Calculated properties

[r2SCAN] orthorhombic F3Y, Ag-on-Y substitution (Ag(Y)) (remark: this charge state isn't settled): distance from the Ag atom to its nearest neighbour, F (charge +3) = 1.92 Å, displacement of the Ag atom from the lattice site (charge +3) = 0.57 Å, distance from the Ag atom to its nearest neighbour, F (charge +1) = 1.97 Å, displacement of the Ag atom from the lattice site (charge +1) = 0.39 Å, distance from the Ag atom to its nearest neighbour, F (charge 0) = 2.08 Å, displacement of the Ag atom from the lattice site (charge 0) = 0.38 Å